Computed values

| compound | space group | method | net spin moment [μ_B/atom] |
|---|---|---|---|
| PaHg2Tl2I6 | C2/m | r²SCAN+rVV10 | 0.00 |
| titanium monoantimonide | Cmcm | r2SCAN | 0.00 |
| Fe2NbSc | P4/mmm | r2SCAN | 0.00 |
| Zn3CoSc8 | P63mc | r2SCAN | 0.00 |